Calculated properties

the reaction CH3CH2CH2* → CH3CHCH2* + H* on Si-terminated TaSi2(10-12) by harmonic transition-state theory on rev-vdW-DF2 (remark: this method missed its lab check on barriers) => log10 of the forward rate constant in s⁻¹ (200 °C) 2.4, log10 of the forward rate constant in s⁻¹ (300 °C) 4.2, log10 of the forward rate constant in s⁻¹ (400 °C) 5.5, log10 of the backward rate constant in s⁻¹ (300 °C, per site at unit coverages) 6.4
reaction Pt(acac)* → Pt(CH3C(O)CHC(CH2)O)* + H* on Pt(111), acac: acetylacetonate by harmonic transition-state theory on rev-vdW-DF2 (remark: this method missed its lab check on barriers) => log10 of the forward rate constant in s⁻¹ (200 °C) 4.6, log10 of the forward rate constant in s⁻¹ (300 °C) 5.8, log10 of the forward rate constant in s⁻¹ (400 °C) 6.6, log10 of the backward rate constant in s⁻¹ (300 °C, per site at unit coverages) 4.2
reaction Ta(NH3)Cp(CO)2* → TaCp(CO)2* + NH3* on N-terminated ε-TaN(10-11) by harmonic transition-state theory on RPBE//rev-vdW-DF2 (remark: a bond is so stretched that an adsorbate may be little more than its pieces; a pose with a barely broken bond is lower; the barrier may be far too high, as the path may not begin at the reactant's lowest pose; only an estimate, as no saddle converged) => log10 of the forward rate constant in s⁻¹ (200 °C) 11.4, log10 of the forward rate constant in s⁻¹ (300 °C) 11.8, log10 of the forward rate constant in s⁻¹ (400 °C) 12.1
reaction NH₃* + Cl* → NH₂* + HCl* on the N/Ti-terminated TiN(100) surface by harmonic transition-state theory on optB88-vdW//rev-vdW-DF2 (remark: the same calculation in rev-vdW-DF2 missed its lab check on barriers; freeing the products takes more than this barrier; a lower minimum lies just before the saddle; no saddle, and the path may rise further; a reactant or product has no intact minimum) => log10 of the forward rate constant in s⁻¹ (200 °C, per site at unit coverages) -5.4, log10 of the forward rate constant in s⁻¹ (300 °C, per site at unit coverages) -2.0, log10 of the forward rate constant in s⁻¹ (400 °C, per site at unit coverages) 0.4